First-principles data

crystal; symmetry; system; theory; remark; result; experimental value
Cd3 Pb3 S4 Se2; Cm; neutral missing Cd atom (VCd) (next to 4 S), 36-site supercell; DFT-PBEsol; -; "calculated width of the largest electronic gap close to EF 1.149 eV; calculated E_LUMO − E_HOMO 0.062 eV"; -
Bi2 Br7 Cs1; P-1; -; DFT-HSE06; -; "calculated width of the largest electronic gap close to EF 3.846 eV; calculated E_LUMO − E_HOMO 3.846 eV"; -
MgVO2; I41/amd; Zr substituting for V, 1 in 8; LC-ωPBE; doubtful: the cell isn't fully relaxed; "calculated width of the largest electronic gap close to EF 6.543 eV; calculated E_LUMO − E_HOMO 6.543 eV; net spin magnetic moment per cell 1 Bohr magnetons; largest single-site spin moment (m_max) 2.405 Bohr magnetons"; -
Ag1 F6 Na2 Tl1; R3; neutral Tl interstitial (Tl_i), 30-site supercell; DFT-PBEsol; -; "calculated width of the largest electronic gap close to EF 1.157 eV; calculated E_LUMO − E_HOMO 0.000 eV"; -
Cu2HgSiS4; Pmn21; Pt substituting for Hg, 1 in 4; DFT-HSE06; -; "calculated width of the largest electronic gap close to EF 0.681 eV; calculated E_LUMO − E_HOMO 0.652 eV"; -
Cu2 I3 Rb1; Pnma; Tl replacing Rb (TlRb), substituted fraction x = 1/8; DFT-HSE06; -; "calculated width of the largest electronic gap close to EF 3.584 eV; calculated E_LUMO − E_HOMO 3.584 eV"; -
Pb7 S3 Se1 Te3; Cm; -; DD-RSH-CAM; -; "calculated width of the largest electronic gap close to EF 0.535 eV; calculated E_LUMO − E_HOMO 0.535 eV"; -
Ba4HfO6; R-3c; -; DD-RSH-CAM; -; "calculated width of the largest electronic gap close to EF 5.766 eV; calculated E_LUMO − E_HOMO 5.766 eV"; -
Cd3 O8 Sn2 Zn1; Imm2; neutral Zn antisite on the Cd site (ZnCd) (6-fold site), 28-site supercell; DD-r2SCANH; -; "calculated width of the largest electronic gap close to EF 2.884 eV; calculated E_LUMO − E_HOMO 2.884 eV"; -
C1 Cd1 N2; R-3m; -; HISS; -; "calculated width of the largest electronic gap close to EF 4.334 eV; calculated E_LUMO − E_HOMO 4.334 eV"; -
pyrite-type SiN2; -; Mo replacing Si (MoSi), substituted fraction x = 1/16; sX-LDA; -; "calculated width of the largest electronic gap close to EF 2.562 eV; calculated E_LUMO − E_HOMO 1.631 eV; net spin magnetic moment per cell 2 Bohr magnetons; largest single-site spin moment (m_max) 1.839 Bohr magnetons"; -
Al1 Ga1 Se1 Te1; P3m1; -; DD-PBE0; -; "calculated width of the largest electronic gap close to EF 1.415 eV; calculated E_LUMO − E_HOMO 1.415 eV"; -
Mg1 Se1 Te3 Zn3; Cm; -; r2SCANh; -; "calculated width of the largest electronic gap close to EF 2.098 eV; calculated E_LUMO − E_HOMO 2.098 eV"; -
Ag1 Al1 S2; P3m1; -; MN15; -; "calculated width of the largest electronic gap close to EF 4.700 eV; calculated E_LUMO − E_HOMO 4.700 eV"; Ag1 Al1 S2 (chalcopyrite, I-42d): band gap = 3.13 eV
CaPb2Br6; -; neutral Pb vacancy in a sheet, 27-atom cell; DFT-HSE06; -; "calculated width of the largest electronic gap close to EF 2.822 eV; calculated E_LUMO − E_HOMO 1.230 eV"; -
Cd8 Se3 Te5; P3m1; I replacing Te (ITe) (site 1 of 5), 20% I doping; DFT-r2SCAN; -; "calculated width of the largest electronic gap close to EF 0.327 eV; calculated E_LUMO − E_HOMO 0.000 eV"; -